- F/Ge(110) at a coverage of one F on every top-layer Ge atom, etch step (*Ge)(*GeF)GeF2 + H2O(g) → (*Ge)GeF2(OH) + *GeHF (H2O breaking the Ge-Ge chain bond; once the site has reacted with 1 F2), 1.36 nm² cell: transition-state theory on RPBE//r2SCAN+rVV10 (remark: r2SCAN+rVV10 missed its lab check on barriers) log10 of the rate of crossing the barrier in s⁻¹ (from the gas at 1 Torr, per free site, 25 °C) -17.3, log10 of the rate of crossing the barrier in s⁻¹ (from the gas at 1 Torr, per free site, 250 °C) -9.3, log10 of the rate of crossing the barrier in s⁻¹ (from the gas at 1 Torr, per free site, 600 °C) -4.9, log10 of the rate constant of crossing the barrier in s⁻¹ (from the adsorbed state, 25 °C) -8.7
- gas-phase insertion reaction of GeH2 with SiCl(CH3)3 giving CH3GeH2SiCl(CH3)CH3: ωB97M-V//ωB97X-D3(BJ) (remark: this method missed its lab check on activation energies) activation enthalpy at 298 K (from separated reactants, singlet path) 81.1 kJ/mol
- α-alumina (R-3c, #167), Mg–Cu complex (Mg_Al–Cu_i), in its lowest form at each charge: DD-r2SCAN (remark: the supercell may bias an open shell's anisotropy; not checked against measurements) lowest principal value of the elastic dipole (positive if it expands the crystal) (charge +1, Fermi level at the valence band top) 11.9 eV, middle principal value of the elastic dipole (positive if it expands the crystal) (charge +1, Fermi level at the valence band top) 16.0 eV, highest principal value of the elastic dipole (positive if it expands the crystal) (charge +1, Fermi level at the valence band top) 38.6 eV
- the reaction SiHOC(CH3)(CHC(CH3)(O))* → acac* + SiH* on Ir(100), acac: acetylacetonate: harmonic transition-state theory on optB88-vdW//rev-vdW-DF2 (remark: the same calculation in rev-vdW-DF2 missed its lab check on barriers) log10 of the forward rate constant in s⁻¹ (200 °C) 9.5, log10 of the forward rate constant in s⁻¹ (300 °C) 10.1, log10 of the forward rate constant in s⁻¹ (400 °C) 10.5, log10 of the backward rate constant in s⁻¹ (300 °C, per site at unit coverages) 6.0